Calculated properties

## LaNi$_{2}$Zn$_{5}$, (010) thin film, ≈7-Å-thick layer with the outermost Zn substituted by Mg, indices in the ordered crystal's lattice basis
PBEsol results
DOS within ~0.2 eV of E$_{F}$: 0.599 states/eV per atom

## MnFe$_{2}$Ni$_{3}$ (P4/mmm)
HSE06 results
DOS within ~0.2 eV of E$_{F}$: 0.381 states/eV per atom
electron spin polarization in an energy window around E$_{F}$: -48.69 %
maximum local spin moment: 3.756 μB

## Ba$_{2}$Ag (P$\bar{3}$m1)
PBEsol+D3(BJ)+SOC results
DOS within ~0.2 eV of E$_{F}$: 1.031 states/eV per atom

## RhPt2Zn (I4/mmm)
optPBE-vdW results
DOS within ~0.2 eV of E$_{F}$: 1.214 states/eV per atom
mean carrier speed at the Fermi energy: 2.280 10⁵ m/s
electron spin polarization in an energy window around E$_{F}$: 4.10 %
maximum local spin moment: 0.257 μB

## (010)-oriented Zr$_{8}$N$_{2}$O surface (C2/m), 11.5 Å slab
LDA results
DOS within ~0.2 eV of E$_{F}$: 0.798 states/eV per atom

## (10$\bar{1}$0)-oriented MnCoGe surface (P6$_{3}$/mmc), 3.5 Å slab
PBEsol results
DOS within ~0.2 eV of E$_{F}$: 1.048 states/eV per atom
electron spin polarization in an energy window around E$_{F}$: -55.81 %
maximum local spin moment: 2.917 μB

## Ca2Cu4SiGe (P-3m1), (10-10) surface, 7.1 Å film
PBEsol results
DOS within ~0.2 eV of E$_{F}$: 0.348 states/eV per atom

## (100)-oriented YbNi$_{2}$Ge$_{2}$ surface (I4/mmm), 4.0 Å slab
r2SCAN results
remark: doubtful
DOS within ~0.2 eV of E$_{F}$: 1.440 states/eV per atom